First-principles data

When the etch step (*O)SiF3 + H(g) → *O• + SiHF3(g) (H• breaking the last Si-O back bond, from the Si side; once the site has reacted with 2 HF) on amorphous SiO2 with 4.1 F per nm² (at a site where one Si atom starts bonded to F at 1.56, F at 1.57, F at 1.57, O at 1.60 Å, 1.45 nm² cell) is calculated with rev-vdW-DF2//r2SCAN+rVV10 (remark: not checked against measurements; one patch of a glass that a learned potential made; one site of one small amorphous model; the surface is metastable, as it has a lower form), the energy of adsorption before the reaction step (negative if bound) is -0.08 eV.